We ran DFT-PBEsol on Pb2Cd2S3Te (R3m) and found that its hole eff. mass (directional harmonic avg.) is 0.861 m₀.
When tetragonal SrCuGaN (P4/nmm, #129) is calculated with SCAN, the calculated band-gap energy is 0.00 eV.
When FePb2 (Fmmm) is calculated with PBEsol+DMFT, the maximum PM-phase persistent d-shell moment is 2.057 μB and the largest instantaneous d-shell magnetic moment is 2.450 μB.
When tetragonal BaMg$_{4}$Ge$_{2}$Si (P4/mmm, #123) is calculated with DFT (r2SCAN), the calculated band-gap energy is 0.00 eV.
When Nb7Au (P4/mmm) (at 4 GPa) is calculated with optB88-vdW, the mean density of states in a window of roughly ±0.2 eV centred on E$_{F}$ is 0.908 states/eV per atom.
We ran DFT-PBEsol on tetragonal Mg$_{4}$AuSn (I422, #97) (remark: without LO-TO splitting) and found that its highest optical phonon frequency at Γ is 257 cm-1.
We ran sX-LDA on AgTe2 (C2/c) and found that its calculated band-gap energy is 0.00 eV.
When rhombohedral Pb$_{2}$SnNbO$_{6}$ (R3m, #160) is calculated with SevenNet-l3i5 (machine-learned potential), the E$_{f}$ is -1.64 eV per atom.
When rhombohedral CdCrF$_{6}$ (R-3, #148) is calculated with DFT-PBEsol (remark: without LO-TO splitting), the highest optical phonon frequency at Γ is 615 cm-1.
When monoclinic V$_{3}$S$_{2}$Se$_{3}$Te (Cm, #8) is calculated with HISS, the maximum spin magnetic moment on a single atom is 1.497 μB.
We ran PET-OMAD-S (machine-learned potential) on monoclinic Cu$_{4}$Hg$_{2}$SiGeS$_{8}$ (Pm, #6) and found that its E$_{f}$ is -0.39 eV per atom.
When monoclinic CuInAg (P2$_{1}$/m, #11) is calculated with r²SCAN+SOC, the volume is 16.9 A^3/atom.
We ran optB86b-vdW on cubic MgZrCuAg (F-43m, #216) (cell parameters taken from MgZrAuAg) and found that its mean density of states in a window of roughly ±0.2 eV centred on E$_{F}$ is 0.542 states/eV per atom and its ⟨v$_{F}$⟩ is 4.364 10⁵ m/s.
When tetragonal CsMnAs (P4/nmm, #129) is calculated with r²SCAN+D3(BJ) (remark: not the ground state; doubtful: it relaxed to a cell whose proportions differ from the given one's by over 8%), the magnetization M is 1.58 Bohr magnetons per atom.
When Ta2CoP (Amm2) is calculated with HISS, the mean density of states in a window of roughly ±0.2 eV centred on E$_{F}$ is 0.678 states/eV per atom and the ⟨v$_{F}$⟩ is 3.579 10⁵ m/s.
We ran hybrid DFT (HSE06) on WAl (P-1) and found that its mean density of states in a window of roughly ±0.4 eV centred on E$_{F}$ is 0.376 states/eV per atom.